Q: What does PBEsol give for the band of the Si-O stretch of OH bonded to Si (mixed with the motion of the slab's own bonds; 4 modes per cell) at the reacting site before the step O-H* + Hf(NEtMe)4 → O-Hf(NEtMe)3* + HNEtMe on amorphous SiO2 slab bearing 4.1 OH per square nanometer of surface (simulation cell of 1.5 nm²) (remark: one small patch, and a learned potential made the glass)?
A: The average bond length for the stretching mode is 1.630 Å.

Q: What does r2SCAN+rVV10 give for the band of the Si-C stretch of CH3 bonded to Si (mixed with the wag of SiH2 bonded to C and Si; one mode per cell) at the reacting site after the step SiH3CH3(g) → SiH2CH3* + H* (at the two atoms of one dimer (bare Si and bare Si)) on clean Si(001)-2×1 (2.4 nm² cell) (remark: the product may have lower forms)?
A: The average bond length for the stretching mode is 1.870 Å, the Cartesian force constant of the bonded pair projected onto the bond axis is 14.3 eV/Å² and the relative contribution of the named vibration to the band is 64 %.